Sr2AgGaF8 in C2/m
functional: r²SCAN
remark: elastically unstable
elastic constant (C46): -6.4 GPa

YMnRuP$_{2}$ (yttrium manganese ruthenium phosphide) in I$\bar{4}$m2
functional: r²SCAN
bulk modulus: 140 GPa

Au$_{2}$BaS$_{4}$Si in I222
functional: r2SCAN+rVV10
energy of formation: -1.0 eV/atom

Br$_{2}$GeY$_{2}$ in R$\bar{3}$m
functional: r2SCAN+rVV10 shifted to the HSE06 gap
computed onset above band gap: 0.48 eV
onset of direct absorption at 10 per μm: 1.04 eV
direct absorption at 589 nm: 32 per μm
efficiency of an ideal solar cell 0.5 μm thick by direct absorption: 12.2 %

ordered Cs$_{2}$Te$_{0.5}$S$_{0.5}$ in P4/mmm
functional: HSE06
computed least direct gap: 2.67 eV
computed band gap with spin-orbit coupling: 2.54 eV
computed least direct gap with spin-orbit coupling: 2.54 eV

Y$_{4}$N$_{3}$ (yttrium nitride) in I4/mmm
functional: r²SCAN
absorption of a small sphere in water (400 to 700 nm): 16 μm²/μm³
absorption of a small sphere in water (700 to 1350 nm): 17 μm²/μm³

MnO$_{4}$S in Pmn2$_{1}$
functional: r2SCAN+U
bulk over shear modulus: 2.07
longitudinal sound speed: 5.77 km/s
transverse sound speed: 3.13 km/s
mean sound speed: 3.49 km/s
Debye temperature: 459 K
minimum lattice thermal conductivity: 1.3 W/(m K)

Sr2RhZn4Ga3 in P-4m2
functional: r²SCAN
states at the Fermi level per eV per atom of its element (Sr 4d): 0.38
states at the Fermi level per eV per atom of its element (Rh 4d): 0.77
states at the Fermi level per eV per atom of its element (Zn 3d): 0.014
states at the Fermi level per eV per atom of its element (Ga 4s): 0.044
states at the Fermi level per eV per atom of its element (Ga 4p): 0.54

Y$_{6}$Ga$_{2}$S$_{3}$ (yttrium gallium sulfide) in C2/m
functional: r²SCAN
mean Bader charge (Y): 1.53 e
mean Bader charge (Ga): -2.11 e
mean Bader charge (S): -1.66 e

LiPdCd$_{2}$ intermetallic in Fm$\bar{3}$m
functional: r²SCAN
unscreened plasma energy of free electrons: 8.03 eV
lowest plasmon: 10.36 eV
plasmonic quality −ε1/ε2 at 633 nm: 4.5
sunlight absorbed by an opaque piece: 19 %
daylight through a 10 nm film: 60 %
mean interband ε2 from 800 to 2500 nm: 16

K$_{2}$CeHgS$_{4}$ (potassium cerium mercury sulfide) in P2/m
functional: r2SCAN+rVV10 shifted to the HSE06 gap
computed onset above band gap: 0.35 eV
onset of direct absorption at 10 per μm: 2.04 eV
direct absorption at 589 nm: 11 per μm
efficiency of an ideal solar cell 0.5 μm thick by direct absorption: 20.7 %

CaY intermetallic in R$\bar{3}$m
functional: r²SCAN
magnetisation: 0.099 T
spin polarisation at Fermi level: -10 %

C$_{10}$H$_{16}$O$_{10}$Zn in P$\bar{1}$
functional: r2SCAN+rVV10
elastic constant (C24): -2.2 GPa
elastic constant (C25): 0.3 GPa
elastic constant (C26): 8.8 GPa
elastic constant (C34): -1.0 GPa
elastic constant (C35): 23.1 GPa
elastic constant (C36): 2.8 GPa

O$_{13}$Te$_{5}$Tm$_{2}$ in P$\bar{1}$
functional: r2SCAN+rVV10 shifted to the HSE06 gap
remark: 4f levels left out
onset of direct absorption at 1 per μm: 4.30 eV
computed onset above band gap: 0.14 eV
onset of direct absorption at 10 per μm: 4.48 eV
direct absorption at 589 nm: 0.00 per μm
efficiency of an ideal solar cell 0.5 μm thick by direct absorption: 0.0 %

BaMg9Zn2 in I41/amd
functional: r²SCAN
bulk modulus: 38 GPa

Cs$_{2}$SrYbSb$_{2}$ (cesium strontium ytterbium antimonide) in P$\bar{4}$m2, 121Sb Mössbauer spectrum
functional: r2SCAN+rVV10
isomer shift against InSb (Sb): 1.23 mm/s
quadrupole coupling (Sb): 3.02 mm/s
field gradient Vzz (Sb): -6.88 ×10²¹ V/m²
field gradient's asymmetry (Sb): 0.12

Ge$_{2}$MgO$_{7}$Sr$_{2}$ in P$\bar{4}$2$_{1}$m
functional: r2SCAN shifted to the HSE06 gap
refractive index at long wavelengths: 1.69
electronic permittivity: 2.85
refractive index at 589 nm: 1.71
birefringence at long wavelengths: 0.042
birefringence at 589 nm: 0.044
Abbe number: 50

Sc$_{2}$Ni$_{6}$C (scandium nickel carbide) in Fm$\bar{3}$m
functional: r²SCAN
absorption of a small sphere in water (400 to 700 nm): 14 μm²/μm³
absorption of a small sphere in water (700 to 1350 nm): 5.9 μm²/μm³

AgBiS2 in R-3m
functional: HSE06
computed least direct gap: 2.68 eV
computed band gap with spin-orbit coupling: 1.31 eV
computed least direct gap with spin-orbit coupling: 2.25 eV
observed: AgBiS2 (cubic distorted rocksalt, Fm-3m): optical gap = 0.9 eV (bulk)

In2SnBr6 in R3
functional: r2SCAN+rVV10
hole mass (in the ab plane): 5.2 m_e
hole mass (along c): 1.1 m_e

CGe$_{2}$La$_{2}$Ru$_{2}$ in C2/m
functional: r²SCAN
electrons per atom (filled shells, Ge 4s): 1.4
band centre from the Fermi level (filled shells, Ge 4s): -8.88 eV
electrons per atom (filled shells, Ge 4p): 2.8
band centre from the Fermi level (filled shells, Ge 4p): -2.85 eV
electrons per atom (filled shells, C 2p): 2.9
band centre from the Fermi level (filled shells, C 2p): -4.19 eV

La2NiZn3Ge4 in P-4m2
functional: r²SCAN
electrons per atom (filled shells, La 5d): 2.3
band centre from the Fermi level (filled shells, La 5d): -2.88 eV
electrons per atom (filled shells, La 4f): 0.2
band centre from the Fermi level (filled shells, La 4f): -1.72 eV
electrons per atom (filled shells, Ni 3d): 8.9
band centre from the Fermi level (filled shells, Ni 3d): -1.59 eV

La$_{2}$N$_{2}$Sb$_{3}$Y$_{4}$ in I4/mmm
functional: r2SCAN+rVV10
unscreened plasma energy of free electrons: 2.52 eV
least unscreened plasma energy over polarisations: 0.66 eV
lowest plasmon: 11.13 eV
sunlight absorbed by an opaque piece: 64 %
daylight through a 10 nm film: 49 %
width of hyperbolic range: 0.06 eV

EuOs$_{4}$Sb$_{12}$ (europium osmium antimonide) in Im$\bar{3}$
functional: r2SCAN+rVV10
states at the Fermi level per eV per atom of its element (Eu 5d): 0.18
states at the Fermi level per eV per atom of its element (Eu 4f): 1.15
states at the Fermi level per eV per atom of its element (Os 5d): 1.10
states at the Fermi level per eV per atom of its element (Sb 5s): 0.017
states at the Fermi level per eV per atom of its element (Sb 5p): 0.56